Computed values

rhombohedral Mg12RuZn6 in R-3 by r2SCAN meta-GGA => atomic volume 19 Å³ per atom
tetragonal Ca2Pd5InGe2 in P4/mbm by r2SCAN meta-GGA => atomic volume 18 Å³ per atom